Calculated properties

| Crystal | System | Method | Remark | Thermodynamically stable charge state for all Fermi levels in the InP gap [e] |
|---|---|---|---|---|
| oxygen vacancy (V_O) close to the interface of indium-terminated InP(001) with Al₂O₃ | 4.6 Å into the amorphous Al2O3 from interface 1, the upper cation-terminated (001) face of InP against Al2O3, at a site bonded to 3 Al | TASK | one site in one model; shallow levels aren't counted; a charge may be bound only by the small cell; a lower structure may be missing | 2 |